Simulation summary

crystal, symmetry, case, functional, remark, result
monoclinic ordered In0.125Ga0.875P0.75Sb0.25, "Pm, No. 6", "neutral P vacancy (site 3 of 6), calculated in a cell of 32 atoms", r2SCAN, -, mean outward relaxation of the nearest neighbours around the defect -0.154 Å; maximum host-atom displacement 0.988 Å
tetragonal Cr2FeGaN, "P4/mmm, No. 123", "neutral Fe-on-Cr antisite defect, calculated in a cell of 30 atoms", r2SCAN, -, mean outward relaxation of the nearest neighbours around the defect -0.025 Å
orthorhombic Mn2Ni5Si, "Pbam, No. 55", "neutral Ni-on-Mn antisite defect, calculated in a cell of 32 atoms", PBEsol, -, mean outward relaxation of the nearest neighbours around the defect -0.015 Å; maximum host-atom displacement 0.089 Å
rhombohedral Ta2W3S9Se, "R3m, No. 160", "neutral S vacancy (site 7 of 9), calculated in a cell of 45 atoms", r2SCAN+rVV10, -, mean outward relaxation of the nearest neighbours around the defect 0.202 Å; maximum host-atom displacement 0.458 Å
trigonal K2GeF6, -, "neutral F vacancy, calculated in a cell of 27 atoms", PBEsol, -, mean outward relaxation of the nearest neighbours around the defect -0.071 Å; maximum host-atom displacement 0.204 Å
tetragonal HfPd14Al, "P4/mmm, No. 123", "neutral Pd vacancy (site 2 of 5), calculated in a cell of 32 atoms", r2SCAN, -, mean outward relaxation of the nearest neighbours around the defect -0.023 Å; maximum host-atom displacement 0.035 Å
trigonal Mo3SnS5Se3, "P3m1, No. 156", "neutral Sn-on-S antisite defect (site 1 of 5), calculated in a cell of 36 atoms", r2SCAN+D3(BJ), -, mean outward relaxation of the nearest neighbours around the defect 0.147 Å; maximum host-atom displacement 0.206 Å
cubic LiAc2FeO6, "Fm-3m, No. 225", "neutral Li-on-Fe antisite defect, calculated in a cell of 40 atoms", r2SCAN, not the ground state, mean outward relaxation of the nearest neighbours around the defect 0.106 Å; maximum host-atom displacement 0.106 Å
monoclinic W3Pt11, "Pm, No. 6", "neutral Pt vacancy (site 2 of 6), calculated in a cell of 28 atoms", r2SCAN, -, mean outward relaxation of the nearest neighbours around the defect -0.071 Å; maximum host-atom displacement 0.181 Å
triclinic In5SnSb3Te, "P1, No. 1", "neutral Sb vacancy (site 1 of 3), calculated in a cell of 30 atoms", PBEsol, -, mean outward relaxation of the nearest neighbours around the defect -0.310 Å; maximum host-atom displacement 1.042 Å
tetragonal ScRuGa5, "P4/mmm, No. 123", "neutral Sc vacancy, calculated in a cell of 28 atoms", r2SCAN, -, mean outward relaxation of the nearest neighbours around the defect -0.064 Å; maximum host-atom displacement 0.102 Å
cubic Mg2ScZn, "F-43m, No. 216", "neutral Sc vacancy, calculated in a cell of 32 atoms", r2SCAN, -, mean outward relaxation of the nearest neighbours around the defect -0.411 Å; maximum host-atom displacement 0.882 Å
tetragonal Pd9GaSn2, "I4mm, No. 107", "neutral Ga-on-Sn antisite defect (site 2 of 2), calculated in a cell of 24 atoms", r2SCAN, -, mean outward relaxation of the nearest neighbours around the defect -0.032 Å; maximum host-atom displacement 0.052 Å
Ta3Nb2Mo2P7, P3m1, "neutral Mo vacancy (site 1 of 2), 42-atom cell", r2SCAN, -, mean outward relaxation of the nearest neighbours around the defect -0.050 Å; maximum host-atom displacement 0.056 Å
cubic IrPt7, "Fm-3m, No. 225", "neutral Pt-on-Ir antisite defect, calculated in a cell of 32 atoms", r2SCAN, -, mean outward relaxation of the nearest neighbours around the defect 0.022 Å; maximum host-atom displacement 0.022 Å
trigonal MnCo3Ga2, "P-3m1, No. 164", "neutral Co vacancy (next to 4 Ga and 4 Mn), calculated in a cell of 36 atoms", r2SCAN, doubtful, mean outward relaxation of the nearest neighbours around the defect -0.076 Å; maximum host-atom displacement 0.136 Å